formula & system & functional & Hirshfeld charge per Zn atom [e] & lowest net atomic charge on F from Hirshfeld population analysis [e] & most positive stockholder (Hirshfeld) charge of any F atom [e] \\
\hline
gaseous [ZnF2]2 & name: zinc difluoride dimer & ωB97X-D3(BJ) & 0.67 & -0.38 & -0.29 \\